First-principles data

Within LAK on r2SCAN geometries, a Ga atom (bonded to 4 O; 2.67 Å from the defect) at an O vacancy (charge +2; the missing O was bonded to 1 Ga and 2 Zn; nearest metals Zn at 2.2 Å, Zn at 2.4 Å, Ga at 2.5 Å, Ga at 2.7 Å and Ga at 2.7 Å) in a-InGaZnO4 cooled at a rate of 270 × 10¹² K/s (remark: such values missed their lab check; a learned potential made the glass; includes a lasting rearrangement of the glass) is found to have a quadrupole coupling C_Q of ⁷¹Ga of -23.2 MHz.